Computed values

1. zinc-blende ZnS (space group F-43m), Ge(Zn) center, most stable geometry for each charge state: HSE (remark: a charge isn't stable at this strain; not checked against measurements) ε(+1/0) − E_VBM at ΔV/V = +1.5% (hydrostatic) 1.617 eV, ε(+1/0) − E_VBM at +2% biaxial (001) strain 1.514 eV, (+1/0) charge transition level above the VBM at -1% strain under uniaxial stress along [110] 1.608 eV, (+1/0) charge transition level above the VBM at +1% strain under uniaxial stress along [110] 1.608 eV
2. HCOOH/monolayer MoS2, freestanding, non-dissociative adsorption, θ = 0.72 nm⁻²: r2SCAN+rVV10 surface preparation energy (distortion to the adsorption geometry) 0.00 eV, adsorbate strain energy (distortion/interaction analysis) 0.00 eV, interaction energy of the strained adsorbate and surface in the distortion/interaction analysis -0.24 eV, E_c^nl contribution to E_ads -0.14 eV, change in zero-point vibrational energy on adsorption 0.01 eV, highest harmonic wavenumber of the adsorbate 3582 1/cm